r²SCAN predicts that carbon at the Σ13 (320)[001] symmetric tilt boundary of face-centered cubic Cu (solute concentration at the boundary of 1 atom/0.69 nm²) (remark: only its sign was checked against measurements) has a solute-induced change in the work of separation per solute atom in the Rice-Wang model, solute staying where cleavage leaves it (negative = embrittling) of -0.01 eV and a W_sep(segregated) − W_sep(clean), as-cleaved solute position of 0.00 J m⁻².